At the HSE level, a La_Hf-La_Hf pair in monoclinic hafnium oxide (charge -1, spin 1/2, about C1 symmetry, nucleus: O with 3 Hf at 2.05 to 2.17 Å, 2.8 Å from the atom with the most spin) (remark: this charge is never the stable one) shows a net p spin on the atom (in its PAW sphere) of 0.028 electrons.
According to HSE, Ge on Al's site next to Mg on Al's site in alpha-Al2O3 in R-3c (charge -1, spin 1/2, about C3 symmetry, nucleus: O with 2 Al at 1.83 to 1.84 Å, 1 Ge at 2.02 Å and 1 Mg at 2.11 Å, 2.02 Å from the atom with the most spin, mean of 3 alike) (remark: this charge is never the stable one) has a net p spin on the atom (in its PAW sphere) of 0.045 electrons.
At the HSE level, a Ta_Al center in wurtzite aluminum nitride (charge +1, spin 1/2, about Cs symmetry, nucleus: N with 3 Al at 1.91 Å and 1 Ta at 2.08 Å, 2.08 Å from the atom with the most spin) shows a net p spin on the atom (in its PAW sphere) of 0.010 electrons.